Simulation summary

compound  symmetry  case  theory  remark  result
an isolated pair of neutral He and Co atoms  -  lowest electronic state found, head-on collision, by centre-of-mass energy  scalar-relativistic ωB97M-V  not checked against measurements  distance of closest approach (at 1 eV) 1.685 Å; distance of closest approach (at 3 eV) 1.231 Å; distance of closest approach (at 10 eV) 0.970 Å; distance of closest approach (at 30 eV) 0.756 Å; distance of closest approach (at 100 eV) 0.530 Å; distance of closest approach (at 300 eV) 0.3624 Å
polar orthorhombic (Pca21) HfO₂ with Sr on 3.12% of the cation sites and compensating vacancies on 1.56% of the O sites  -  (111) film, 0% epitaxial strain, one Hf₃₁SrO₆₃ SQS supercell  HSE06 on r2SCAN+rVV10 geometries  not checked against measurements  theoretical band gap (counting any defect levels) 5.29 eV
gas-phase dissociative ionization e⁻ + MnCp → Mn⁺ + Cp + 2 e⁻  -  -  CCSD(T)//ωB97X-D3(BJ)  not checked against measurements  thermochemical threshold energy at 0 K 9.94 eV
an isolated pair of neutral As and Cd atoms  -  lowest electronic state found, relative to the separate atoms  scalar-relativistic PBE0  not checked against measurements  interaction energy (0.7 Å apart) 754.9 eV; interaction energy (0.8 Å apart) 467.1 eV; interaction energy (0.9 Å apart) 290.3 eV; interaction energy (1 Å apart) 179.3 eV; interaction energy (1.1 Å apart) 111.9 eV; interaction energy (1.2 Å apart) 70.89 eV
non-crystalline InGaZnO₄ formed by cooling at 270 kelvin per picosecond  -  In atom (bonded to 6 O; 3.73 Å from the defect) at an O vacancy holding one H (charge +1; as H on metal; the missing O was bonded to 2 In and 2 Ga; nearest metals Ga at 1.9 Å, In at 2.2 Å, Ga at 2.6 Å, In at 2.8 Å and In at 3.5 Å)  LAK on r2SCAN geometries  such values missed their lab check, which had only other elements; a learned potential made the glass; the sign means little, as η is near 1  quadrupole coupling C_Q of ¹¹⁵In -243 MHz
Σ29 (423)[11-2] symmetric tilt grain boundary in fcc Al  -  -  r²SCAN  -  shortest Al-Al distance 2.64 Å
the reaction CH3NC(CH3)NC* → CH3CNCH3* + CN* on Al/Rh-terminated RhAl(110)  -  -  harmonic transition-state theory on RPBE//rev-vdW-DF2  -  log10 of the forward rate constant in s⁻¹ (200 °C) -0.9; log10 of the forward rate constant in s⁻¹ (300 °C) 1.4; log10 of the forward rate constant in s⁻¹ (400 °C) 3.0
otherwise clean Si(001)-2×1, with one C atom in the nearest like top site that isn't bonded to the site  -  reaction SiH2* → SiH* + H* (decomposition of an adsorbed fragment; the group's H moves to a surface Si atom that is two bonds from its site) bridging the two atoms of one dimer (Si and Si), 2.36 nm² cell  r2SCAN+rVV10  this method missed its lab check on barriers; the path was followed in a higher electronic state  activation barrier 1.13 eV; reverse barrier 1.08 eV
clean C54-TiSi₂(001)  -  F atom (in F3S; bonded to S; F-S 1.73 Å) of reacted SF6 (split into F3S (on Si) and 3 × F (on Ti)), surface coverage 0.64 nm⁻²  PBEsol ΔSCF on r2SCAN+rVV10 geometries  its lab check passed, but had no case like this; the thin slab distorts; the surface is metastable, as it has a lower form; other products may be lower; a charge-transfer final state, so the main line may lie higher  core-level F 1s binding energy (from the Fermi level, calibrated to one measured line) 683.68 eV
scandium trialuminide (Al₃Sc)  Pm-3m, No. 221  Zn_Sc center  r²SCAN  not checked against measurements  formation energy relative to that of Zn's most stable site (extreme Al-rich limit, where a native defect costs no energy) 0.29 eV; formation energy relative to that of Zn's most stable site (extreme Sc-rich limit, where a native defect costs no energy) 3.75 eV; formation energy relative to that of Zn's most stable site (chemical potentials midway between their two extremes) 2.02 eV
amorphous SiO₂ after drying, with 1.4 free OH/nm² and exposed, strained Si centers  -  C atom (bonded to 3 H and O; one of 4 alike) of intact adsorbed Hf(OMe)4, surface coverage 0.69 nm⁻²  HSE06 ΔSCF on r2SCAN+rVV10 geometries  its lab check passed, but had no case like this; one small patch, and a learned potential made the glass; the surface is metastable, as it has a lower form; at best metastable, as a reacted form is lower  core-level C 1s binding energy (from the vacuum level of the adsorbate-free surface, calibrated to one measured line) 292.83 eV
excess Sn atom in non-crystalline Si₃N₄  -  most stable site in each amorphous cell, cell-averaged  r²SCAN  not checked against measurements; a learned potential made the glass; the guest binds to a flaw of the glass in some cells; a charge between them is left out, as it didn't stay on the guest  transition level above valence band (+2/0) 1.43 eV
Si(111) whose top-layer Si atoms each carry one H  -  etch step F2(g) → F (on a further H) + F (on a further Si), with the surface's Si-H parted, which frees HF (the first reaction of F2 near the Si-Si back bond of (*Si)3SiF), 1.15 nm² surface cell  r2SCAN+rVV10  this method missed its lab check on barriers; another bond may react more easily; no saddle was found  activation barrier (from the start of the path) 0.00 eV
solid Zr(C9H18N2O)2 (C9H18N2O has SMILES CC1(C)C[N-]CCOCC[N-]C1)  -  molecular crystal, space group P21/c, 4 formula units per primitive cell  PBE0-D4//rev-vdW-DF2  the same calculation in rev-vdW-DF2 missed its lab check on differences between like compounds  static sublimation energy (no vibrations) 116.3 kJ/mol; sublimation enthalpy at 298 K (estimated as the static energy minus 2RT) 111.4 kJ/mol; D4 dispersion part of the static sublimation energy 132.9 kJ/mol
carbon (C)  Fd-3m, No. 227  Ti_C center, N_defect = 1E+20 cm-3, zero defect charge  PBEsol (partly with r2SCAN force constants) + T-matrix and Boltzmann transport  the same calculation in r2SCAN missed its lab check; from a small supercell, whose images affect the defect strongly  lattice thermal conductivity at 300 K (with only the defect's mass change) 739 W/(m K); lattice thermal conductivity at 300 K (with only the defect's force-constant change) 817 W/(m K)
Si₄O₅N₂-covered Si(001)  -  N atom (bonded to 4 Si at 1.79 to 2.02 Å; 5.9 Å from the defect's centre; 1.7 Å into the amorphous Si4O5N2 from the interface) at a Si vacancy (charge 0; 1.8 Å into the Si from the interface) in a stack  PBEsol ΔSCF on HSE06 geometries  atoms' shifts narrowly missed their lab check; one small model of the interface; atoms move off their sites; not converged with the cell's size  core-level N 1s binding-energy shift (relative to the mean line inside the amorphous Si4O5N2 without the defect) 0.71 eV; initial-state part of the N 1s shift (relative to the mean line inside the amorphous Si4O5N2 without the defect) 1.50 eV